Computed values

r2SCAN+U, at the excited state's structure run on fluorite-type BaBr2 finished: depth of Eu²⁺'s 5d level below the conduction band = 1.12 eV
r2SCAN+U, at the excited state's structure run on KMgP in P4/nmm finished: depth of Eu²⁺'s 5d level below the conduction band = 0.92 eV